| Crystal | System | Theory | B–O(leaving group) Wiberg bond index | Intrinsic atomic orbital partial charge on the central boron atom [e] | IAO charge on the leaving O [e] | Wiberg bond index of the forming B–F bond |
|---|---|---|---|---|---|---|
| the first transition state in the aqueous cleavage of the B-O bond of B(OH)F-OSi(OH)3 (a cluster model of borosilicate glass) by HF with H3PO4 | 3 further explicit waters, etchant at 1 mol/L, its parts already together, associative path; at this point: B-F forms and H transfer | ωB97M-V/SMD//B3LYP-D4 | 0.95 | 1.03 | -0.88 | 0.20 |